Simulation summary

1. Gd₂B₃C₂ [Cmmm]: rev-vdW-DF2+U density of states within about 0.4 eV of the Fermi level 0.290 states/eV per atom, spin polarisation near the Fermi level -5.42 %, largest spin moment on one atom 6.910 μB
2. Mg₂CoCd₃ [R3̄m]: HSE03 density of states within about 0.4 eV of the Fermi level 0.251 states/eV per atom, spin polarisation near the Fermi level -10.32 %, largest spin moment on one atom 1.973 μB
3. NbCo4Cu [F-43m]: GGA-PBEsol density of states within about 0.4 eV of the Fermi level 1.256 states/eV per atom, spin polarisation near the Fermi level -45.90 %, largest spin moment on one atom 0.768 μB
4. AgInSeTe [R3m]: GGA-PBEsol density of states within about 0.4 eV of the Fermi level 0.291 states/eV per atom